First-principles data

| crystal | space group | case | method | remark | isotropic hyperfine constant a(²⁹Si) [MHz] | anisotropic HF interaction constant b for ²⁹Si (defined by A∥ = a + 2b) [MHz] |
|---|---|---|---|---|---|---|
| 4H-SiC | P63mc, No. 186 | Ga_Si–O_C complex, 4H polytype, charge 0, spin 1/2, on the hexagonal site of Si and the quasi-cubic site of C, about C1 symmetry, nucleus: Si with 4 C at 1.88 to 1.90 Å, 2.88 Å from the atom with the most spin | PBEsol on HSE06 geometries | the isotropic part lacks core polarization | -50.3 | -1.51 |